Computed values

According to PBE+D3(BJ), Hf$_2$VS$_6$ (C2/m) (biaxially strained by +1.2% in the (010) plane) has a longest V bond length in the first coordination shell of 2.407 Å and a lattice strain perpendicular to the (010) planes of -0.306 %. According to GFN1-xTB (tight binding), ordered Sn$_{0.25}$Ge$_{0.125}$Si$_{0.625}$ (Cm) (uniaxially strained by +2% along [100]) has a strain energy per atom of 2.469 meV/atom and a uniaxial tensile stress (negative in compression) of 1.645 GPa. According to PBE+D3(BJ), InGaO3 (R-3) (+1.6% biaxial strain in the (0001) plane, other dimensions held) has an electron band mass of 0.16 m0. According to DFT-PBEsol, In2GaAlN4 (Cm) (+0.8% biaxial strain in the (001) plane) has an electron band mass of 0.11 m0.